First-principles data

[TASK] S vacancy near the interface of amorphous Al2O3 on monolayer MoS2, in monolayer MoS2, 1.5 Å from interface 2, coordinated by 3 Mo (remark: one site in one model; one charge is only metastable; a nearby site is lower; a lower state of another sort isn't counted; a broken-symmetry spin state; the same calculation in HSE06 missed its lab check): defect level (-1/-2) above the valence band edge of monolayer MoS2 = 2.10 eV
[TASK] O vacancy near the interface of amorphous HfO2 on monolayer MoS2, z = 1.1 Å into a-HfO2 (z = 0 at interface 1), bonding neighbors: 2 Hf (remark: one site in one model; one charge is only metastable; the defect moves or rebonds away from this site; not converged with the cell's size; a lower structure may be missing; the same calculation in HSE06 missed its lab check): defect level (+2/0) above the valence band edge of monolayer MoS2 = 2.93 eV
[TASK] S vacancy with added 2 F near the interface of amorphous SiO2 on monolayer MoS2, d = 1.5 Å from interface 1 into ML MoS2 (remark: one site in one model; one charge is only metastable; a nearby site is lower; a lower state of another sort isn't counted; the same calculation in HSE06 missed its lab check): defect level (+2/0) above the valence band edge of monolayer MoS2 = -0.24 eV, defect level (+1/0) above the valence band edge of monolayer MoS2 = -0.55 eV